[r²SCAN] CaPS3, Se_P in a sheet, 1/6 substitution: net spin moment of the cell = 1 μB
[r2SCAN+D3(BJ)] BaCuP2O7 (P-1), neutral O vacancy (site 4 of 7), 44-atom cell: net spin moment of the cell = 4 μB, largest spin moment on one atom = 0.739 μB
[GGA-PBEsol] TiCo4Au (F-43m, no. 216), Cu_Au, 1/4 substitution (remark: doubtful: two programs disagree under PBEsol): net spin moment of the cell = 17.35 μB
[LDA] BaAlBO3F2 (P63/m, no. 176), neutral V_Al, 48-atom host supercell: net spin moment of the cell = 3 μB, largest spin moment on one atom = 0.676 μB
[rev-vdW-DF2] Ti2Pt2InSb (I-42d), neutral Ti-on-Pt antisite, 24-atom cell: net spin moment of the cell = 3.949 μB, largest spin moment on one atom = 1.159 μB
[GGA-PBEsol] Ba3Ti2PbO9 (P-3m1, no. 164), N_O (next to 2 Ti), 1/18 substitution: net spin moment of the cell = 1 μB, largest spin moment on one atom = 0.618 μB
[LDA] CsRb2IrO4 (I-4m2, no. 119), S_O, 1/16 substitution: net spin moment of the cell = 8 μB, largest spin moment on one atom = 0.920 μB
[BEEF-vdW] BaH2At (Cm, no. 8), neutral V_At (7-fold site), 32-atom host supercell: net spin moment of the cell = 1 μB, largest spin moment on one atom = 0.019 μB
[r²SCAN] Ce5Si3 (I4/mcm, no. 140), Sn_Si (10-fold site), 1/12 substitution: net spin moment of the cell = 23.5 μB, largest spin moment on one atom = 1.076 μB
[GGA-PBEsol] Sc6ZnGeN8 (P-42m, no. 111), C_N (next to 1 Ge and 3 Sc), 1/16 substitution: net spin moment of the cell = 1 μB, largest spin moment on one atom = 0.436 μB
[SCAN] Na2AgTlF6 (R3, no. 146), neutral V_Tl, 40-atom host supercell: net spin moment of the cell = 3 μB, largest spin moment on one atom = 0.622 μB
[HISS] MnO2 (Pnnm, no. 58), neutral V_Mn, 24-atom host supercell: net spin moment of the cell = 3 μB, largest spin moment on one atom = 2.681 μB
[v2-sregTM] PbBrI (R-3m), neutral Br interstitial, 24-atom cell: net spin moment of the cell = 0.986 μB, largest spin moment on one atom = 0.205 μB
[r2SCAN+D3(BJ)] InGaPAs (R3m, no. 160), neutral V_Ga (site 4 of 4), 48-atom host supercell (remark: doubtful: the moment doesn't fit the electron count, so bands are partly filled on this k-mesh): net spin moment of the cell = 1.219 μB, largest spin moment on one atom = 0.408 μB
[PBEsol+SOC] ScIn3S6 (R3, no. 146), Ti_In (site 1 of 3), 1/12 substitution (remark: doubtful: the moment doesn't fit the electron count, so bands are partly filled on this k-mesh): net spin moment of the cell = 0.747 μB, largest spin moment on one atom = 0.499 μB, largest orbital moment on one atom, in size = 0.044 μB
[r²SCAN] chalcopyrite-type CuPN2, Mo_P, Mo doping level: 25%: net spin moment of the cell = 1 μB
[TASK] pyrite-type GeN2, Mg_Ge, Mg doping level: 25% (remark: doubtful: the moment doesn't fit the electron count, so bands are partly filled on this k-mesh): net spin moment of the cell = 1.754 μB, largest spin moment on one atom = 0.120 μB
[BEEF-vdW] CsNiC3N3S3 (P21/c, no. 14), neutral V_N (site 2 of 3), 44-atom host supercell: net spin moment of the cell = 7.003 μB, largest spin moment on one atom = 1.470 μB
[r²SCAN] KCuH2 (I-42d, no. 122), neutral V_H, 32-atom host supercell: net spin moment of the cell = 1 μB, largest spin moment on one atom = 0.069 μB
[LDA] Ta3NbO10 (P1, no. 1), neutral V_Ta (site 1 of 3), 28-atom host supercell: net spin moment of the cell = 1 μB, largest spin moment on one atom = 0.446 μB
[SOGGA] MgCd2HgS4 (Pm, no. 6), neutral V_Hg, 32-atom host supercell (remark: doubtful: the moment doesn't fit the electron count, so bands are partly filled on this k-mesh): net spin moment of the cell = 1.674 μB, largest spin moment on one atom = 0.168 μB
[HSE06] MnAu2Al (P63/mmc, no. 194), neutral Au_Al, 32-atom host supercell (remark: doubtful): net spin moment of the cell = 35.95 μB
[LDA] HfSnSe2Te2 (P-3m1, no. 164), substitutional vanadium impurity at the Hf site, 1/4 substitution (remark: doubtful): net spin moment of the cell = 1.397 μB
[r²SCAN] CaAs2 (Pnma, no. 62), Si_As (7-fold site), 1/16 substitution (remark: doubtful): net spin moment of the cell = 0.482 μB, largest spin moment on one atom = 0.078 μB
[GGA-PBEsol] CsVMo2O8 (P-3, no. 147), W_Mo, 1/6 substitution: net spin moment of the cell = 6 μB, largest spin moment on one atom = 1.334 μB
[SOGGA] Ag2FeGeSe4 (Pm), Sb substituting for Ge, 1 in 4 (remark: doubtful: the moment doesn't fit the electron count, so bands are partly filled on this k-mesh): net spin moment of the cell = 0.507 μB, largest spin moment on one atom = 3.212 μB
[HSE06] Ti5Cr2C2N5 (R3m, no. 160), Pb_Ti (site 3 of 5), Pb doping level: 6.67%: net spin moment of the cell = 12.96 μB, largest spin moment on one atom = 2.446 μB
[rVV10] Si2SSe3 (Cm, no. 8), Sb_Si, Sb doping level: 25%: net spin moment of the cell = 0.990 μB, largest spin moment on one atom = 0.211 μB
[GGA-PBEsol] MgZn3Se4 (P-43m, no. 215), neutral V_Zn, 32-atom host supercell (remark: doubtful: the moment doesn't fit the electron count, so bands are partly filled on this k-mesh): net spin moment of the cell = 0.889 μB, largest spin moment on one atom = 0.100 μB
[optB88-vdW] LiNbO2 (P63/mmc), Pt substituting for Nb, 1 in 8 (remark: doubtful): net spin moment of the cell = 0.000 μB, largest spin moment on one atom = 0.000 μB
[r2SCAN+rVV10] C2NH8Br (P21/m, no. 11), Te_Br, 1/4 substitution: net spin moment of the cell = 1 μB, largest spin moment on one atom = 0.416 μB
[r2SCAN+D3(BJ)-ATM] In6AlP6Sb (R3m, no. 160), neutral V_In (site 3 of 6), 42-atom host supercell (remark: doubtful: the moment doesn't fit the electron count, so bands are partly filled on this k-mesh): net spin moment of the cell = 0.554 μB, largest spin moment on one atom = 0.054 μB